{"formula": "Co2 Fe1 Pt1 (100) surface", "sg": "I-4m2, no. 119", "case": "7.2 Å slab", "xc": "BEEF-vdW", "remark": "doubtful: it includes the strain energy of another functional's geometry", "surface energy σ [J/m2]": 2.28}